We ran TM on a Hf dopant on a Sc site (6-fold site) in cubic Sc2Ir (space group Fd-3m) (substitution level 1/16) and found that its density of states within about 0.4 eV of the Fermi energy is 0.794 states/eV per atom. When a Cl dopant on a S site (3-fold site) in rhombohedral LaCr6S8 (space group R-3) (substitution level 1/16) is calculated with rVV10, the density of states within about 0.4 eV of the Fermi energy is 0.412 states/eV per atom. We ran HSE06+D3(BJ) on a Sb dopant on a Sn site in trigonal TiSnSe4 (space group P-3m1) (substitution level 1/6) and found that its energy of substitution is 1.11 eV. When the (110) face of tetragonal VMn2Zn (space group P4/mmm) (t_film = 4.1 Å) is calculated with DFT-LDA (remark: doubtful), the calculated bandgap energy is 0.00 eV.